Simulation summary

Calculations on amorphous Si64N36 at 2.818 g/cm³ with r2SCAN+rVV10 (remark: a learned potential made the glass) yield a hydrostatic pressure of 2.4 GPa. With r2SCAN+rVV10, we obtain for amorphous silicon-nitrogen-hydrogen (84 at.% Si, 8 at.% N and 8 at.% H, density 2.337 g/cm³) (remark: a learned potential made the glass) a hydrostatic pressure of 0.5 GPa. Calculations on amorphous boron-carbon-hydrogen (25 at.% B, 61 at.% C and 14 at.% H, density 2.478 g/cm³) with r2SCAN+rVV10 (remark: a learned potential made the glass) yield a hydrostatic pressure of 7.4 GPa. Calculations on a-C-Si (14 at.% Si, balance C, density 2.737 g/cm³) with r2SCAN+rVV10 (remark: a learned potential made the glass) yield a hydrostatic pressure of 7.3 GPa. With r2SCAN+rVV10, we obtain for a-Si-N (38 at.% N, balance Si, density 2.332 g/cm³) (remark: a learned potential made the glass) a hydrostatic pressure of -5.7 GPa. With r2SCAN+rVV10, we obtain for amorphous Si67H33 at 1.836 g/cm³ (remark: a learned potential made the glass; the alloy has partly unmixed) a hydrostatic pressure of 0.2 GPa. Calculations on amorphous silicon-carbon-hydrogen (35 at.% Si, 42 at.% C and 23 at.% H, density 2.383 g/cm³) with r2SCAN+rVV10 (remark: a learned potential made the glass) yield a hydrostatic pressure of -4.1 GPa. With r2SCAN+rVV10, we obtain for a-C-Si-N (32 at.% Si and 31 at.% N, balance C, density 2.604 g/cm³) (remark: a learned potential made the glass) a hydrostatic pressure of -3.0 GPa. With r2SCAN+rVV10, we obtain for amorphous silicon-nitrogen-hydrogen (46 at.% Si, 33 at.% N and 21 at.% H, density 2.543 g/cm³) (remark: a learned potential made the glass) a hydrostatic pressure of 2.1 GPa. Calculations on amorphous silicon-hydrogen (74 at.% Si and 26 at.% H, density 2.096 g/cm³) with r2SCAN+rVV10 (remark: a learned potential made the glass) yield a hydrostatic pressure of 2.5 GPa. Calculations on amorphous silicon-hydrogen (95 at.% Si and 5 at.% H, density 2.404 g/cm³) with r2SCAN+rVV10 (remark: a learned potential made the glass) yield a hydrostatic pressure of 3.6 GPa. Calculations on amorphous silicon-hydrogen (66 at.% Si and 34 at.% H, density 2.067 g/cm³) with r2SCAN+rVV10 (remark: a learned potential made the glass) yield a hydrostatic pressure of 3.6 GPa. With r2SCAN+rVV10, we obtain for amorphous silicon-carbon-hydrogen (31 at.% Si, 43 at.% C and 26 at.% H, density 2.373 g/cm³) (remark: a learned potential made the glass) a hydrostatic pressure of -1.1 GPa. With r2SCAN+rVV10, we obtain for amorphous carbon-hydrogen (51 at.% C and 49 at.% H, density 1.626 g/cm³) (remark: a learned potential made the glass) a hydrostatic pressure of 5.9 GPa. Calculations on amorphous Si45N21C18H16 at 2.093 g/cm³ with r2SCAN+rVV10 (remark: a learned potential made the glass) yield a hydrostatic pressure of -3.3 GPa. Calculations on a-N-Si (45 at.% Si, balance N, density 2.805 g/cm³) with r2SCAN+rVV10 (remark: a learned potential made the glass) yield a hydrostatic pressure of -8.6 GPa.